Al₄GaPAs₄ (100) (Imm2, No. 44) (4.0 Å thick film) was studied in HLE17, where its ionization potential equals 6.96 eV.
Within GGA-PBEsol, MoCoNi (P3m1) is found to have an energy of formation of 0.19 eV per atom.
Within r2SCAN+rVV10, a neutral native iron interstitial (Feᵢ) in CuFeO₃ (R-3, No. 148) (40-atom simulation cell, with respect to the elemental phases) (remark: not the ground state) is found to have a defect formation energy of 0.17 eV.
Within PBEsol+D3(BJ), K substituting for Na in NaBH3 (P-1) (1 in 12) (remark: doubtful: it includes the strain energy of another functional's geometry) is found to have a substitution energy of -0.16 eV.
Hg7Se2Te5 (P1) was studied in HSE, where its computed gap between filled and empty levels equals 0.015 eV.
Within WC, the (111) surface of YbIn3 (Pm-3m) (5.3 Å film) (remark: doubtful: it includes the strain energy of another functional's geometry) is found to have a surface energy of 0.74 J/m².
Pt substituting for Sn in Sn2TiO4 (P42/mbc) (1 in 8) was studied in LDA (remark: doubtful: it includes the strain energy of another functional's geometry), where its substitution energy equals 4.55 eV.
Neutral antisite tellurium on the selenium sublattice (Te_{Se}) in a sheet of Sb₂SeTe₂ (periodic cell with 20 atoms) was studied in GGA-PBEsol (remark: doubtful), where its ionization potential equals 5.10 eV.
AlGa₃PSb₃ (P3m1, No. 156) was studied in r2SCAN+SOC (remark: doubtful: it includes the strain energy of another functional's geometry), where its energy of formation equals -0.28 eV per atom.
Within mBEEF, the (001) surface of Hf2Au8Zn (Immm) (6.3 Å film) is found to have a density of states within about 0.2 eV of the Fermi level of 0.279 states/eV per atom.
Within vdW-DF-C09, a neutral native rhodium interstitial (Rhᵢ) in Ag₂PtRhBa₈ (P2/m, No. 10) (periodic cell with 24 atoms) is found to have a density of states within about 0.4 eV of the Fermi level of 0.536 states/eV per atom.
Within HSE, In₂Se (100) (C2/m, No. 12) (9.1 Å thick film) (remark: doubtful) is found to have an electron affinity of 3.86 eV.
Platinum substituting for palladium (Pt_{Pd}) in PbPd₂La₂ (P4/mbm, No. 127) (substituted fraction x = 1/12) was studied in r²SCAN, where its density of states within about 0.4 eV of the Fermi level equals 0.549 states/eV per atom.
Within r²SCAN, ordered Zr₀.₈Ti₀.₂N (110) (I4/m, No. 87) (15.1 Å thick film) is found to have a surface energy of 2.33 J/m².
Tellurium substituting for antimony (Te_{Sb}) in ordered AlAs₀.₅Sb₀.₅ (R-3m, No. 166) (substituted fraction x = 1/13) was studied in GGA-PBEsol, where its density of states within about 0.4 eV of the Fermi level equals 0.348 states/eV per atom.
Titanium substituting for niobium (Ti_{Nb}) in VNbO₅ (C2/m, No. 12) (substituted fraction x = 1/6) was studied in r²SCAN (remark: doubtful: it includes the strain energy of another functional's geometry), where its substitution energy equals 1.62 eV.